First-principles data

hexagonal tungsten carbide, -1.5% axial strain in the [11-20] direction | HSE12s | calculated band gap: 0.00 eV; vs experiment: unstrained WC (P-6m2): band gap 0 eV (a metal, no gap)
tetragonal Mg7MnO8 (space group P4/mmm, No. 123), under uniaxial strain of +1% in the [110] direction, other dimensions fixed | HSE06+BSE | binding energy of the lowest direct exciton: 0.846 eV | reflectance at 589 nm: 7.799 % | refractive index at 589 nm: 1.775
tetragonal Zr3B2 (space group P4/mbm, No. 127) | r²SCAN+SOC | energy of formation: -0.49 eV/atom
rhombohedral carbon oxysulfide (COS) (space group R3m, No. 160), pressurized to 4.5 GPa | rVV10 | mean electron mass: 1.25 m_e
Sc3Al2N5 (space group I-4m2) | DFT-PBEsol | mean electron mass: 0.84 m_e
monoclinic Mg2Ge2P3As (space group C2, No. 5) | PBEsol+D3 | hole mass (harmonic mean over directions): 0.243 m_e
CdMnO3 (space group I4/mcm), on the lattice of CdTiO3 | optPBE-vdW | density of states within about 0.2 eV of the Fermi level: 0.182 states/eV per atom | spin polarisation near the Fermi level: 79.32 % | largest spin moment on one atom: 2.772 μB
trigonal Pb4Cd2Se5Te (space group P-3m1, No. 164) | DFT-PBEsol | bulk modulus: 57 GPa
C10H8N2S2 (space group P21/c), at 6 GPa | rVV10 (remark: doubtful) | mean electron mass: 0.93 m_e
HfSe2I2 (space group P-1) | GLLB-SC | calculated band gap: 2.17 eV
monoclinic Mg2MnIBr5 (space group Cm, No. 8), AFM, alternating (110) planes | PBEsol0 | largest spin moment on one atom: 4.549 μB
TaV3O8 (space group R-3) | MACE-MPA-0 (machine-learned potential) (remark: doubtful: it relaxed to a cell whose proportions differ from the given one's by over 8%) | lowest optical phonon at the zone centre (negative if imaginary): -154.8 cm⁻¹
tetragonal ZrNbCoSi2 (space group I-4m2, No. 119) | PBEsol+SOC | density of states within about 0.2 eV of the Fermi level: 0.739 states/eV per atom | largest spin moment on one atom: 1.070 μB | largest orbital moment on one atom, in size: 0.037 μB
monoclinic Ni4Pd3In3 (space group P2/m, No. 10) | DFT-PBEsol | elastic Debye temperature: 258.0 K
PbSiC3 (space group R3m) | rSCAN | calculated band gap: 0.00 eV
tetragonal Ca2TaO4 (space group I4/mmm, No. 139) | WC (remark: doubtful: it includes the strain energy of another functional's geometry) | energy of formation: -2.85 eV/atom